DFT results

[DFT-PBEsol] wurtzite InAs [P63mc], +0.5% biaxial strain in the (11-20) plane: lattice strain perpendicular to the (11-20) planes = -0.404 %
[DFT-r2SCAN] monoclinic Sn₂SiGeS₄Se₄ [C2]: m_h* (harmonic average over directions) = 0.857 m0
[DFT-r2SCAN] PtInAl [F-43m], +1.2% biaxial strain in the (001) plane: average DOS within approximately ±0.2 eV of the Fermi level = 0.369 states/eV per atom, average Fermi velocity = 11.20 10⁵ m/s, strain energy = 2.295 meV atom⁻¹, half-trace of the in-plane stress tensor (compression negative) = 1.617 GPa
[DFT-r2SCAN] monoclinic Na₃BN₂ [P2₁/c], +1.6% biaxial strain parallel to (100): effective mass of electrons = 0.46 m0